crystal	case	method	remark	length of the breaking Ni-N bond in the transition state [angstrom]	q_Bader(ads) at the TS [e]	E_ZPE(TS) − E_ZPE(IS) [eV]
the reaction Ni(Me-amd)* → Ni* + Me-amd* on Si-terminated NiSi2(111) precovered with 15.6 Ni per nm²	1.15 nm² cell, Me-amd: N,N'-dimethylacetamidinate	rev-vdW-DF2	the saddle has no imaginary mode on a rigid slab	2.97	-0.62	0.00